First-principles data

m-HfO2, (Ta_Hf + Sr_Hf) complex, charge 0, spin 1/2, about C1 symmetry, nucleus: Ta with 7 O at 1.86 to 2.23 Å, part of the defect, 3.87 Å from the atom with the most spin
functional: r2SCAN on HSE06 geometries
net spin on the atom (in its Voronoi cell): 0.000 electrons